First-principles data

hybrid DFT (HSE06) gives the complex formed by carbon at the oxygen position and scandium at the hafnium position in monoclinic hafnium(IV) oxide (charge +1, spin 1, on the O site with 3 Hf at a mean 2.08 Å, about C1 symmetry, nucleus: O with 1 C at 1.32 Å, 1 Sc at 2.19 Å and 2 Hf at 2.32 to 2.76 Å, 1.32 Å from the atom with the most spin) (remark: the ground state is unsure) a ¹⁷O Fermi contact term of -14.1 MHz, an anisotropic part b of the ¹⁷O hyperfine interaction (A∥ = a_iso + 2b) of 11.3 MHz, a ¹⁷O quadrupole coupling constant of -6.20 MHz, a ηQ of 0.48, a Voronoi spin population of the atom of 0.268 electrons and a Ns↑ − Ns↓ in the atom's PAW sphere of 0.004 electrons. hybrid DFT (HSE06) predicts that the complex formed by silicon at the zirconium position and the oxygen self-interstitial in monoclinic zirconium(IV) oxide (charge +1, spin 1/2, about C1 symmetry, nucleus: O with 1 O at 1.32 Å and 2 Zr at 2.24 to 2.55 Å, 1.32 Å from the atom with the most spin) has a ¹⁷O Fermi contact term of -29.2 MHz, an anisotropic part b of the ¹⁷O hyperfine interaction (A∥ = a_iso + 2b) of -63.5 MHz, a ¹⁷O quadrupole coupling constant of -15.0 MHz, a ηQ of 0.81, a Voronoi spin population of the atom of 0.352 electrons and a Ns↑ − Ns↓ in the atom's PAW sphere of 0.006 electrons.